DFT results

a-In-Nb-O (In:Nb = 5:1) containing an H_i defect (mean value over the sites) was studied in DD-PBE0 (remark: a learned potential made the glass; not checked against measurements; single trapped electrons weren't searched, and may be lower in hybrids), where its E_CBM − ε(+1/-1) (hydride only for q = -1) equals -0.50 eV.
N on O's site in amorphous In-Zn oxide (In:Zn = 5:1) (mean over sites) was studied in r2SCAN (remark: a learned potential made the glass; not checked against measurements, and a related check on crystals missed; a single hole may be bound too weakly), where its charge-state transition level (0/+) under the CBM equals 0.10 eV and its charge-state transition level (−/0) under the CBM equals -0.04 eV.
oxygen interstitial (O_i) in a-In-Ga-Zn-O with In:Ga:Zn = 10:1:1 (site hosting a peroxo group at defect charge 0, one O having In neighbors at 2.23 and 2.25 Å, its partner Zn at 1.97 Å and In at 2.26 and 2.41 Å) was studied in r2SCAN (remark: a learned potential made the glass; not checked against measurements, and a related check on crystals missed; the RPA puts such levels lower in energy; one site in one model), where its charge-state transition level (2−/0) under the CBM equals 0.35 eV.
Within DD-PBE0, the F_O defect in a-Ga-Zn-O (Ga/Zn = 1/5) (on O site, pre-defect bond distances 1.87 Å to Ga and 2.02/2.03/2.12 Å to Zn) (remark: a learned potential made the glass; not checked against measurements; one site in one model; one of its charges may have a lower form; the ion has left its site, so it's more like an interstitial near a neutral vacancy; includes a lasting rearrangement of the glass) is found to have a charge-state transition level (−/+) under the CBM of -0.19 eV.
an O vacancy in amorphous In-Ta oxide (In:Ta = 5:1) (mean over sites) was studied in DD-PBE0 (remark: a learned potential made the glass; not checked against measurements; single trapped electrons weren't searched, and may be lower in hybrids; at some sites another trap is over 1 eV lower), where its E_c − E_t(+2/0), both charges kept at one site equals 0.31 eV.
F on O's site in amorphous In-Ga-Zn oxide (In:Ga:Zn = 2:2:1) (at an O site originally bonded to In at 2.10 Å, In at 2.11 Å, In at 2.16 Å, In at 2.65 Å) was studied in HISS (remark: a learned potential made the glass; not checked against measurements; one site in one model; one of its charges may have a lower form; includes a lasting rearrangement of the glass), where its charge-state transition level (−/+) under the CBM equals -0.16 eV.
Sb on Te's site in trigonal Te (P3121) was studied in HSE06 + a hydrogenic model with r2SCAN's band mass (remark: an unsure finite-size correction; spin-orbit coupling matters here, and is left out; this method missed its lab check), where its charge-state transition level (−/0) under the CBM equals 0.61 eV.
Within r2SCAN+rVV10, substitutional Pt on the Mo site in freestanding 2H-MoS2 monolayer (remark: such values missed their lab check) is found to have a charge-state transition level (−/0) under the CBM of 0.39 eV.
Within HSE06, a-Ga-Zn-O (Ga:Zn = 1:2) containing an O_i defect (site whose relaxed q = 0 state is a peroxy group, bonds in Å: first O to Ga 1.86 and Zn 2.09, second O to Zn 1.91 and 2.12) (remark: a learned potential made the glass; not checked against measurements, and a related check on crystals missed; the RPA puts such levels lower in energy; one site in one model) is found to have a charge-state transition level (2−/0) under the CBM of 1.38 eV.
Ta on Sc's site in ScAl7N8 (Cm) (an ordered alloy) was studied in HSE06 (remark: spin-orbit coupling matters here, and is left out; less sure for a partly filled d or f shell; the host's gap may be too narrow), where its charge-state transition level (−/0) under the CBM equals 0.20 eV.
a-Ga-Zn-O (Ga:Zn = 2:1) containing an O_i defect (at a site where it rests at charge 0 as a peroxide ion, with O bonded to Ga at 1.95 Å, Zn at 2.03 Å, Ga at 2.03 Å, and O bonded to Ga at 1.99 Å, Zn at 2.22 Å) was studied in r2SCAN (remark: a learned potential made the glass; not checked against measurements, and a related check on crystals missed; a single hole may be bound too weakly; one site in one model; a lower form of another sort isn't counted), where its charge-state transition level (−/0) under the CBM equals 1.03 eV and its charge-state transition level (−/0) referenced to the VBM equals 0.90 eV.
Within r2SCAN, an O vacancy in amorphous In-Ga-Sn oxide (In:Ga:Sn = 4:1:1) (mean over sites) (remark: a learned potential made the glass; not checked against measurements; the RPA puts such levels lower in energy; leaves out sites that trap nothing, so probably too deep for the whole film; some of its traps are shallow in r2SCAN, and may ionise in a larger cell) is found to have a charge-state transition level (0/2+) under the CBM of -0.67 eV, an energy of the conduction band minimum relative to the (+2/0) transition level, after any downhill hop at each charge of -0.94 eV and an E_c − E_t(+2/0), both charges kept at one site of -0.42 eV.
Substitutional Sb on the Ge site in orthorhombic GeSe was studied in HSE06 (remark: this method missed its lab check), where its charge-state transition level (−/+) under the CBM equals 0.24 eV.
interstitial O2 in amorphous In-Zn-O (In:Zn = 1:1) (at a site beside a void where it rests at charge 0 as a triplet O2 molecule, with O bonded to no metal, and O bonded to In at 2.41 Å, In at 2.62 Å) was studied in DD-PBE0 (remark: a learned potential made the glass; not checked against measurements, and a related check on crystals missed; one site in one model), where its charge-state transition level (2−/0) under the CBM equals 0.70 eV, its charge-state transition level (−/0) under the CBM equals 1.14 eV and its charge-state transition level (2−/−) under the CBM equals 0.25 eV.
the N_O defect in a-In-Ga-Zn-O with a cation ratio of In:Ga:Zn = 5:1:3 (O site originally coordinated by two Zn at 1.91 and 1.99 Å and one In at 2.25 Å) was studied in DD-PBE0 (remark: a learned potential made the glass; not checked against measurements, and a related check on crystals missed; a single hole may be bound too weakly; one site in one model), where its charge-state transition level (0/+) under the CBM equals 0.26 eV.
Within HISS, interstitial O in amorphous In-Ga oxide (In:Ga = 1:1) (at a site where it rests at charge 0 as a peroxide ion, with O bonded to Ga at 1.90 Å, In at 2.18 Å, In at 2.53 Å, and O bonded to In at 2.13 Å, In at 2.43 Å) (remark: a learned potential made the glass; not checked against measurements, and a related check on crystals missed; a single hole may be bound too weakly; one site in one model; a lower form of another sort isn't counted) is found to have a charge-state transition level (−/0) under the CBM of 0.82 eV, a charge-state transition level (2−/−) under the CBM of 2.12 eV, a charge-state transition level (−/0) referenced to the VBM of 2.75 eV and a charge-state transition level (2−/−) referenced to the VBM of 1.44 eV.
a-In-Ti-O (In:Ti = 5:1) containing an H_i defect (mean value over the sites) was studied in HSE06 (relaxed in HSE06) (remark: a learned potential made the glass; not checked against measurements; the RPA puts such levels lower in energy; single trapped electrons weren't searched, and may be lower in hybrids; some of its traps are shallow in r2SCAN, and may ionise in a larger cell), where its charge-state transition level (−/+) under the CBM equals -0.56 eV and its energy of the conduction band minimum relative to the (+1/-1) transition level, after any downhill hop at each charge equals -0.57 eV.
the Cl_O defect in amorphous InGaZnO4 (on O site, pre-defect bond distances 1.91 Å to Zn and 2.16/2.16/2.29 Å to In) was studied in HSE06 (remark: a learned potential made the glass; not checked against measurements; one site in one model; one of its charges may have a lower form), where its charge-state transition level (−/+) under the CBM equals -1.01 eV.
Substitutional Al on the As site in monoclinic As2Se3 (P21/c) (4e Wyckoff site, 3 Se neighbours, mean distance 2.42 Å) was studied in HSE06 (remark: a charge may not be stable; a lower state may be missing), where its charge-state transition level (2−/0) under the CBM equals 0.16 eV.
oxygen vacancy (V_O) in amorphous indium gallium zinc oxide with In:Ga:Zn = 1:3:2 (N = 168 atoms, sample 1) was studied in HISS (remark: a learned potential made the glass; not checked against measurements; corrected for the glass's own relaxation), where its E_CBM − ε(+2/0), each charge state in its own ground-state site equals 0.11 eV.
Within r2SCAN+rVV10+SOC, Zr adatom on free-standing monolayer h-BN (remark: the electrons may not be bound; the conduction band edge is a weakly bound state; its spin or shape changed in this method; such values missed their lab check) is found to have a charge-state transition level (−/0) under the CBM of 0.29 eV.
Within HSE06, interstitial H in amorphous In2O3 (in cells of 150 atoms) (N = 150 atoms, sample 2) (remark: a learned potential made the glass; not checked against measurements; the RPA puts such levels lower in energy) is found to have a charge transition level ε(+1/-1) below the CBM using the lowest-energy site of each charge state (-1 state restricted to the hydride) of -1.51 eV and an E_CBM − ε(+1/-1), each charge state in its own ground-state site of -1.38 eV.
N on O's site in amorphous Ga-Zn oxide (Ga:Zn = 1:1) (at an O site originally bonded to Ga at 1.85 Å, Ga at 1.86 Å, Ga at 1.87 Å) was studied in HISS (remark: a learned potential made the glass; not checked against measurements, and a related check on crystals missed; a single hole may be bound too weakly; one site in one model), where its charge-state transition level (0/+) under the CBM equals 2.09 eV, its charge-state transition level (−/0) under the CBM equals 1.55 eV, its charge-state transition level (0/+) referenced to the VBM equals 1.98 eV and its charge-state transition level (−/0) referenced to the VBM equals 2.52 eV.
Within HSE06, F on O's site in monoclinic HfO2 (P21/c) (on the 4e site with 3 Hf + 1 O neighbours at a mean 2.19 Å) (remark: a charge may not be stable; the host's gap may be too narrow; this method missed its lab check) is found to have a charge-state transition level (0/+) under the CBM of 0.20 eV and a charge-state transition level (−/0) under the CBM of 0.08 eV.